{"formula": "splitting of the Ge–N bond of Ge(OH)3-NHGe(OH)3 (a molecular model of the oxidised surface of germanium nitride) on reaction with HCl in water", "case": "with 3 extra water molecules treated explicitly, 1 mol L⁻¹ preassembled etchant, via an associative pathway", "xc": "ωB97M-V/SMD//B3LYP-D4", "remark": "this method missed its lab check", "electronic energy of the pre-reaction complex with respect to the separated reactants [kJ/mol]": -76.0, "electronic energy of the first transition state (Ge-Cl bond formation) relative to the separated reactants [kJ/mol]": -65.2, "electronic energy of the intermediate adduct with respect to the isolated reactants [kJ/mol]": -88.7, "second-step (Ge–N bond scission) transition-state electronic energy relative to the reactants at infinite separation [kJ/mol]": -66.7, "E_elec(PC) rel. to isolated reactants [kJ/mol]": -83.9}